Crystal  Symmetry  Case  Theory  Remark  no-phonon line energy for hole trapping by the defect in charge state +2 [eV]  Franck-Condon shift dFC for capture of a hole by a center of charge +2 [eV]  Average phonon energy ⟨ħω⟩ for hole trapping at a defect of charge +2 [meV]  Huang–Rhys factor (lower bound) for hole capture in the +2 charge state  Classical barrier for nonradiative hole capture in charge state +2 [eV]  Luminescence peak if a centre of charge +2 captures a hole radiatively [eV]
La3YO6  R-3  yttrium self-interstitial  r2SCAN with HSE06 band edges  further charges may be stable  3.99  0.91  43  21.0  2.62  3.08